## Si, Pt-B pair (PtSi–BSi), charge 0, spin 1/2, about C3v symmetry, nucleus: Si with 3 Si at 2.37 to 2.39 Å and 1 Pt at 2.38 Å, 3.9 Å from the atom with the most spin, mean of 3 alike
PBEsol on HSE06 geometries results
N↑ − N↓ in the atom's Voronoi cell: 0.033 electrons